Simulation summary

OFR2 gives a neutral vacancy on the Ni sublattice (VNi) (next to 6 Ga and 4 Ni) in ScNi5Ga7 (C2, no. 5) (26-atom cell) (remark: doubtful: the average over energy may be far from the value at the Fermi level itself, and can even change the other way) a density of states within about 0.4 eV of the Fermi level of 0.512 states/eV per atom.
rVV10 gives As substituting for Te (site 7 of 8) in NbWMo2Te8 (Pm) (1 in 32) a density of states within about 0.4 eV of the Fermi level of 0.400 states/eV per atom.
r2SCAN gives Mn incorporated on the Bi sublattice (MnBi) (5-fold site) in Ba2Ag4Bi3Sb (C222, no. 21) (1 in 9) a density of states within about 0.4 eV of the Fermi level of 0.305 states/eV per atom, a spin polarisation near the Fermi level of -2.60 %, a net spin moment of the cell of 4.843 μB and a largest spin moment on one atom of 4.485 μB.
PBEsol gives a neutral He interstitial in Nb2Ni2GeSi (P4mm) (24-atom cell) a density of states within about 0.4 eV of the Fermi level of 0.632 states/eV per atom.
r2SCAN gives YTiO3 (R3c, no. 161) a density of states within about 0.4 eV of the Fermi level of 0.286 states/eV per atom, a spin polarisation near the Fermi level of 97.77 %, a highest zone-centre vibration of the computed cell of 539.2 cm⁻¹, a largest spin moment on one atom of 0.707 μB and an energy of mixing from Ti2O3 and Y2O3 in the R-3c structure of 17.38 meV/atom. In the lab, YTiO3 (Pnma) shows an ordered moment of 0.77 μB (powder, for Ti, low temperature, neutron diffraction).
r2SCAN predicts that Hf incorporated on the Zr sublattice (HfZr) (13-fold site) in Fe2Zr3Si4 (C2/m, no. 12) (1 in 9) has a density of states within about 0.4 eV of the Fermi level of 0.502 states/eV per atom.
r²SCAN+rVV10 predicts that a neutral vacancy on the Al sublattice (VAl) (12-fold site) in CoAl6Si2 (P31m, no. 157) (27-atom cell) has a density of states within about 0.4 eV of the Fermi level of 0.311 states/eV per atom.
rev-vdW-DF2 gives a neutral Rh vacancy in Ti4RhPd (P4/mmm) (54-atom cell) a density of states within about 0.4 eV of the Fermi level of 0.773 states/eV per atom.
optPBE-vdW predicts that Ru4Cu3O12 (Im-3, no. 204) has a density of states within about 0.4 eV of the Fermi level of 0.722 states/eV per atom.
r²SCAN+SOC predicts that P incorporated on the N sublattice (PN) (next to 4 Ti and 2 W) in Ti2W2N3 (I4/mmm, no. 139) (1 in 15) has a density of states within about 0.4 eV of the Fermi level of 0.372 states/eV per atom.
HSE06 predicts that a neutral Sn antisite on the Te site (SnTe) (next to 2 Re and 1 Sn) in Re3SnS4Te4 (R3m, no. 160) (24-atom cell) has a density of states within about 0.4 eV of the Fermi level of 0.305 states/eV per atom.
HSE12s gives Pb incorporated on the Ga sublattice (PbGa) (2-fold site) in SrNi2Ga9 (P6/mmm, no. 191) (1 in 18) a density of states within about 0.4 eV of the Fermi level of 0.302 states/eV per atom.
SCAN+rVV10 gives Ca3Co4Si4 (I-42m, no. 121) a density of states within about 0.4 eV of the Fermi level of 0.525 states/eV per atom.
r2SCAN gives a neutral vacancy on the Ta sublattice (v_Ta) in Ta2VFe3 (P63/mmc, no. 194) (36-atom cell) (remark: doubtful) a density of states within about 0.4 eV of the Fermi level of 0.853 states/eV per atom, a spin polarisation near the Fermi level of 20.29 %, a net spin moment of the cell of 30.48 μB and a largest spin moment on one atom of 2.342 μB.
PBEsol gives Al incorporated on the B sublattice (AlB) in La2RhNiB2N2 (P-4m2, no. 115) (12.5% Al) a density of states within about 0.4 eV of the Fermi level of 0.310 states/eV per atom.
r²SCAN+SOC gives a neutral vacancy on the N sublattice (VN) (site 3 of 4) in Zr7TiN8 (P4/mmm, no. 123) (32-atom cell) a density of states within about 0.4 eV of the Fermi level of 0.363 states/eV per atom.
mBEEF predicts that a neutral S antisite on the Se site (S_Se) in MoVS3Se (Pmm2, no. 25) (24-atom cell) has a density of states within about 0.4 eV of the Fermi level of 0.477 states/eV per atom.
TM gives Cd incorporated on the Au sublattice (CdAu) in L12 Au3Cu (1 in 24) a density of states within about 0.4 eV of the Fermi level of 0.307 states/eV per atom.
r2SCAN predicts that a neutral C-on-N antisite in Ti6CN2O3 (P-1) (36-atom cell) has a density of states within about 0.4 eV of the Fermi level of 0.402 states/eV per atom.
r2SCAN gives NiPt7Cu (Imm2, no. 44) a density of states within about 0.4 eV of the Fermi level of 1.406 states/eV per atom and an energy of mixing from Ni8Cu and Pt8Cu in the I4/mmm structure of -1.829 meV/atom.
HSE06 predicts that a neutral O vacancy (next to 1 Fe) in LiFePb2O6 (R3) (40-atom cell) has a density of states within about 0.4 eV of the Fermi level of 0.033 states/eV per atom, a spin polarisation near the Fermi level of -10.38 %, a net spin moment of the cell of 8 μB and a largest spin moment on one atom of 3.171 μB.
SOGGA gives Rh incorporated on the Ir sublattice (RhIr) (site 1 of 2) in NbWIr3Co3 (Amm2, no. 38) (1 in 12) a density of states within about 0.4 eV of the Fermi level of 0.757 states/eV per atom, a spin polarisation near the Fermi level of -3.54 %, a net spin moment of the cell of 4.096 μB and a largest spin moment on one atom of 0.516 μB.
r2SCAN predicts that Sr2CuNiGeSi (Pmm2) has a density of states within about 0.4 eV of the Fermi level of 0.547 states/eV per atom.
rev-vdW-DF2 predicts that Bi incorporated on the Hf sublattice (BiHf) in rock-salt HfC (1 in 16) has a density of states within about 0.4 eV of the Fermi level of 0.227 states/eV per atom.